First-principles data

r2SCAN predicts that Hf4C2BiTe (space group P-6m2) has an ε$_{2}$ at 3 eV excluding the intraband (Drude) term of 10 and an ε$_{2}$ at 5 eV excluding the intraband (Drude) term of 13. r2SCAN predicts that CaAlNpO$_{6}$ (space group P$\bar{3}$1c) has a formation enthalpy of -2.97 eV/atom.